formula	space group	method	shear modulus [GPa]	Young's modulus [GPa]
SmCu3Al4O12	Im-3	r2SCAN+U	152	373
K4TeO5	I4	r²SCAN	15	39